DFT results

1. BaHgS2 [Pmc2_1, #26]: r²SCAN+rVV10 electron density of states mass 0.42 m_e, effective density of conduction states at 300 K 6.9e+18 per cm³, distance to the next conduction band 0.48 eV, hole mass 2.0 m_e, hole density of states mass 2.3 m_e, effective density of valence states at 300 K 9e+19 per cm³
2. KBr [Pm-3m, #221]: r²SCAN+rVV10 electron density of states mass 0.34 m_e, effective density of conduction states at 300 K 5e+18 per cm³, distance to the next conduction band 1.35 eV, hole mass 1.1 m_e, hole density of states mass 3.8 m_e, effective density of valence states at 300 K 1.8e+20 per cm³
3. RbSrGeCl5 [C2/c]: r²SCAN+rVV10 electron density of states mass 3.4 m_e, effective density of conduction states at 300 K 1.6e+20 per cm³, distance to the next conduction band 0.04 eV, hole mass 3.0 m_e, hole density of states mass 9.3 m_e, effective density of valence states at 300 K 7.2e+20 per cm³
4. C13H12F3N5 [P-1, #2]: r²SCAN+rVV10 electron density of states mass 5.1 m_e, effective density of conduction states at 300 K 2.9e+20 per cm³, distance to the next conduction band 0.12 eV, hole mass 2.0 m_e, hole density of states mass 4.9 m_e, effective density of valence states at 300 K 2.8e+20 per cm³
5. CaLuAl3O7 [P2_1, #4]: r2SCAN meta-GGA electron density of states mass 0.45 m_e, effective density of conduction states at 300 K 7.7e+18 per cm³, distance to the next conduction band 1.48 eV, hole mass 8.3 m_e, hole density of states mass 9.4 m_e, effective density of valence states at 300 K 7.3e+20 per cm³
6. PbInNpCl6 [P-31c]: r²SCAN+rVV10 electron density of states mass 19 m_e, effective density of conduction states at 300 K 2e+21 per cm³, distance to the next conduction band of its spin 0.00 eV, distance to the conduction bottom of the other spin 0.67 eV, hole mass 25 m_e, hole density of states mass 11 m_e
7. AgBiPtS3 [P2_12_12_1, #19]: r2SCAN meta-GGA electron density of states mass 1.3 m_e, effective density of conduction states at 300 K 3.6e+19 per cm³, distance to the next conduction band 0.20 eV, hole mass 1.3 m_e, hole density of states mass 2.2 m_e, effective density of valence states at 300 K 8.4e+19 per cm³
8. Tl2SrTa2O7 [I4/mmm, #139]: r2SCAN meta-GGA electron density of states mass 1.1 m_e, effective density of conduction states at 300 K 2.9e+19 per cm³, distance to the next conduction band 0.10 eV, hole mass 1.5 m_e, hole density of states mass 4.5 m_e, effective density of valence states at 300 K 2.4e+20 per cm³
9. RbK(OH)Cl [P2_1/m, #11]: r2SCAN meta-GGA electron density of states mass 0.45 m_e, effective density of conduction states at 300 K 7.6e+18 per cm³, distance to the next conduction band 1.58 eV, hole mass 25 m_e, hole density of states mass 31 m_e, effective density of valence states at 300 K 4.4e+21 per cm³
10. LiCaNpN3 [P21/m]: r2SCAN meta-GGA electron density of states mass 15 m_e, effective density of conduction states at 300 K 1.4e+21 per cm³, distance to the next conduction band of its spin 0.04 eV, hole mass 17 m_e, hole density of states mass 14 m_e, effective density of valence states at 300 K 1.3e+21 per cm³
11. C14H4N2O8Pb2 [C2/c, #15]: r²SCAN+rVV10 electron density of states mass 4.0 m_e, effective density of conduction states at 300 K 2e+20 per cm³, distance to the next conduction band 0.00 eV, hole mass 3.1 m_e, hole density of states mass 2.8 m_e, effective density of valence states at 300 K 1.2e+20 per cm³
12. anti-Ruddlesden–Popper Ca4Bi2O: r²SCAN+rVV10 electron density of states mass 0.32 m_e, effective density of conduction states at 300 K 4.6e+18 per cm³, distance to the next conduction band 0.38 eV, hole mass 0.36 m_e, hole density of states mass 0.68 m_e, effective density of valence states at 300 K 1.4e+19 per cm³
13. V2O3F [Amm2]: r²SCAN+U electron density of states mass 5.3 m_e, effective density of conduction states at 300 K 3e+20 per cm³, distance to the next conduction band of its spin 0.03 eV, distance to the conduction bottom of the other spin 1.20 eV, hole mass 2.8 m_e, hole density of states mass 1.7 m_e
14. SrV2O5 [Pmmn, #59]: r²SCAN+U electron density of states mass 9.3 m_e, effective density of conduction states at 300 K 7.1e+20 per cm³, distance to the next conduction band of its spin 0.00 eV, hole mass 7.6 m_e, hole density of states mass 16 m_e, effective density of valence states at 300 K 1.6e+21 per cm³
15. C12H14Cl2O4 [C2/c]: r²SCAN+rVV10 electron density of states mass 13 m_e, effective density of conduction states at 300 K 1.2e+21 per cm³, distance to the next conduction band 0.01 eV, hole mass 14 m_e, hole density of states mass 12 m_e, effective density of valence states at 300 K 9.8e+20 per cm³
16. KIn2Br3 [I4/mmm, #139]: r²SCAN+rVV10 electron density of states mass 0.93 m_e, effective density of conduction states at 300 K 2.3e+19 per cm³, distance to the next conduction band 0.06 eV, hole mass 0.44 m_e, hole density of states mass 1.6 m_e, effective density of valence states at 300 K 5e+19 per cm³
17. Ba2CeThN4 [P2/m, #10]: r2SCAN meta-GGA electron density of states mass 0.53 m_e, effective density of conduction states at 300 K 9.8e+18 per cm³, distance to the next conduction band 0.10 eV, hole mass 0.77 m_e, hole density of states mass 1.7 m_e, effective density of valence states at 300 K 5.5e+19 per cm³
18. RbAuBr2Cl [I4/mmm, #139]: r²SCAN+rVV10 electron density of states mass 1.2 m_e, effective density of conduction states at 300 K 3.5e+19 per cm³, distance to the next conduction band 2.72 eV, hole mass 0.14 m_e, hole density of states mass 0.64 m_e, effective density of valence states at 300 K 1.3e+19 per cm³
19. Li2CaCrO4 [I-42m, #121]: r²SCAN+U electron density of states mass 28 m_e, effective density of conduction states at 300 K 3.8e+21 per cm³, distance to the next conduction band of its spin 0.00 eV, hole mass 7.0 m_e, hole density of states mass 8.9 m_e, effective density of valence states at 300 K 6.7e+20 per cm³
20. Ca4BiAsI2 [P2/m]: r²SCAN+rVV10 electron density of states mass 0.71 m_e, effective density of conduction states at 300 K 1.5e+19 per cm³, distance to the next conduction band 0.05 eV, hole mass 0.69 m_e, hole density of states mass 1.3 m_e, effective density of valence states at 300 K 3.6e+19 per cm³
21. Ra3Sc2S6 [I4/mmm, #139]: r²SCAN+rVV10 electron density of states mass 1.7 m_e, effective density of conduction states at 300 K 5.6e+19 per cm³, distance to the next conduction band 1.34 eV, hole mass 0.73 m_e, hole density of states mass 1.4 m_e, effective density of valence states at 300 K 4.1e+19 per cm³
22. LiCrPO4 [P21/m]: r²SCAN+U electron density of states mass 7.8 m_e, effective density of conduction states at 300 K 5.4e+20 per cm³, distance to the next conduction band of its spin 0.00 eV, hole mass 10 m_e, hole density of states mass 13 m_e, effective density of valence states at 300 K 1.2e+21 per cm³
23. Tl3Y2BiSe6 [C2/m, #12]: r²SCAN+rVV10 electron density of states mass 0.34 m_e, effective density of conduction states at 300 K 5e+18 per cm³, distance to the next conduction band 0.74 eV, hole mass 0.37 m_e, hole density of states mass 0.38 m_e, effective density of valence states at 300 K 6e+18 per cm³
24. ordered Sr0.75Ca0.25O [Cmmm, #65]: r2SCAN meta-GGA electron density of states mass 0.76 m_e, effective density of conduction states at 300 K 1.7e+19 per cm³, distance to the next conduction band 0.05 eV, hole mass 1.4 m_e, hole density of states mass 3.8 m_e, effective density of valence states at 300 K 1.9e+20 per cm³
25. KFeCl4 [Pnna, #52]: r²SCAN+U+rVV10 electron density of states mass 32 m_e, effective density of conduction states at 300 K 4.4e+21 per cm³, distance to the next conduction band of its spin 0.00 eV, hole mass 13 m_e, hole density of states mass 9.8 m_e, effective density of valence states at 300 K 7.7e+20 per cm³
26. Na6ICl5 [C2/m, #12]: r²SCAN+rVV10 electron density of states mass 0.38 m_e, effective density of conduction states at 300 K 5.9e+18 per cm³, distance to the next conduction band 1.70 eV, hole mass 2.6 m_e, hole density of states mass 6.0 m_e, effective density of valence states at 300 K 3.7e+20 per cm³
27. ordered Hf0.25Zr0.75O2 [I-42m, #121]: r2SCAN meta-GGA electron density of states mass 1.0 m_e, effective density of conduction states at 300 K 2.6e+19 per cm³, distance to the next conduction band 0.31 eV, hole mass 1.9 m_e, hole density of states mass 8.7 m_e, effective density of valence states at 300 K 6.5e+20 per cm³
28. La3Mg2RuO9 [P2_1/c, #14]: r2SCAN meta-GGA electron density of states mass 10 m_e, effective density of conduction states at 300 K 8.2e+20 per cm³, distance to the next conduction band of its spin 0.00 eV, hole mass 18 m_e, hole density of states mass 10 m_e, effective density of valence states at 300 K 8.2e+20 per cm³
29. Rb3UNp3Se8 [R-3m, #166]: r²SCAN+rVV10 electron density of states mass 4.0 m_e, effective density of conduction states at 300 K 2e+20 per cm³, distance to the next conduction band of its spin 0.18 eV, hole mass 2.7 m_e, hole density of states mass 2.6 m_e, effective density of valence states at 300 K 1.1e+20 per cm³
30. Na2BiScO4 [P2/m, #10]: r2SCAN meta-GGA electron density of states mass 3.1 m_e, effective density of conduction states at 300 K 1.4e+20 per cm³, distance to the next conduction band 0.75 eV, hole mass 1.0 m_e, hole density of states mass 2.6 m_e, effective density of valence states at 300 K 1e+20 per cm³
31. C6H9IS3 [P-1]: r²SCAN+rVV10 electron density of states mass 5.3 m_e, effective density of conduction states at 300 K 3e+20 per cm³, distance to the next conduction band 0.02 eV, hole mass 12 m_e, hole density of states mass 13 m_e, effective density of valence states at 300 K 1.2e+21 per cm³
32. Rb2PdI2Br4 [I4/mmm, #139]: r²SCAN+rVV10 electron density of states mass 0.41 m_e, effective density of conduction states at 300 K 6.5e+18 per cm³, distance to the next conduction band 0.79 eV, hole mass 1.1 m_e, hole density of states mass 4.1 m_e, effective density of valence states at 300 K 2.1e+20 per cm³